Computed values

| Compound | Space group | Method | Density of electronic states g(E) within roughly 0.2 eV on either side of the Fermi level [states/eV per atom] | Average v_F [10⁵ m/s] |
|---|---|---|---|---|
| PtRu | P-6m2, #187 | LDA (VWN) | 1.383 | 3.597 |